Task: estimate the r2SCAN+rVV10 result for scandium- and chlorine-doped tetragonal ZrO₂ (space group P42/nmc) with Sc on 6.25% of the cation sites and Cl on 3.12% of the anion sites (stress-free, one quasi-random Zr30Sc2O62Cl2 cell) (remark: the tetragonal cell is distorted, and is tetragonal only on average).
Answer: Cl effective coordination number 3.8 and average bond distance of Cl to its bonded neighbors 2.612 Å